Computed values

UV2O6 (space group P-31m), Nb substituting for V, 25% Nb / DFT (PBEsol) (remark: doubtful) / D(E) averaged from about 0.4 eV below to about 0.4 eV above EF: 0.662 states/eV per atom / spin polarization near EF: 86.41 %
orthorhombic TeO2 (tellurium dioxide) (space group Ima2), (010) surface plane, d_slab = 13.1 Å / HSE06 hybrid DFT / IP: 7.7 eV
monoclinic Ti3MoCo2SiGe2 (space group Pm) / SevenNet-0 (machine-learned potential) (remark: doubtful: the cell and its end members may not have kept one structure) / ΔH_mix relative to Ti3MoCo2Si3 (Amm2) and Ti3MoCo2Ge3 (Amm2): -1.425 meV atom⁻¹
tetragonal TiPt8 (space group I4/mmm) / r2SCAN meta-GGA / D(E) averaged from about 0.4 eV below to about 0.4 eV above EF: 0.799 states/eV per atom
TaNb7N5 (space group Amm2) / HSE06 hybrid DFT / D(E) averaged from about 0.4 eV below to about 0.4 eV above EF: 0.420 states/eV per atom
orthorhombic TiSbTe (space group Immm), (001) surface plane, d_slab = 12.9 Å / DFT (PBEsol) / D(E) averaged from about 0.2 eV below to about 0.2 eV above EF: 0.681 states/eV per atom
trigonal YAgS2 (space group P3m1) / DFT (PBEsol) / B0: 73 GPa
tetragonal AuCu3Zn4 (space group P4/mmm) / v2-sregTM / D(E) averaged from about 0.4 eV below to about 0.4 eV above EF: 0.256 states/eV per atom